Ag2POF5 in Imm2 by DFT-HSE06 => mean atomic volume 16.7 A^3/atom
LuInCr$_{2}$O$_{8}$ in P$\bar{3}$m1 by optB88-vdW => mean atomic volume 16.9 A^3/atom
CdSnS in P3m1, +1.2% biaxial strain in the (0001) plane by LAK => density of states N(E) averaged over approximately E$_{F}$ ± 0.2 eV 0.308 states/eV per atom, ⟨v$_{F}$⟩ 6.795 10⁵ m/s
MoCo$_{4}$Pt in F$\bar{4}$3m, +1% biaxial strain parallel to (001) by DFT-PBEsol => density of states N(E) averaged over approximately E$_{F}$ ± 0.2 eV 1.591 states/eV per atom, electron spin polarization in an energy window around E$_{F}$ -56.99 %, maximum site-projected spin moment 0.836 Bohr magnetons, magnetocrystalline anisotropy per atom (positive favours an easy axis over an easy plane) -0.011 meV atom⁻¹, magnetocrystalline anisotropy energy per unit volume (positive values favor an easy axis) -0.147 MJ/m³, element-resolved orbital moment for the most magnetic element 0.038 Bohr magnetons
V$_{3}$NiN in Pm$\bar{3}$m, in the V$_{3}$PtN lattice by BEEF-vdW => magnetization M 0.00 μ_B/atom
W$_{3}$MoSe$_{4}$Te$_{4}$ in Pm, -1.5% biaxial strain parallel to (001) by r²SCAN+D3(BJ) => unit-cell edge length a 6.012 Å, unit-cell parameter b 3.334 Å, c lattice constant 14.16 Å, density 8.624 g/cm^3, mean nearest-neighbor separation 2.613 Å, minimum first-shell coordination distance d$_{min}$ of W 2.504 Å
Ag$_{8}$In$_{3}$Sb in R3m by SG4 => mean atomic volume 19.4 A^3/atom
Na$_{2}$ZrTeO$_{6}$ in R$\bar{3}$ by DFT-PBEsol => static dielectric constant κ 26.2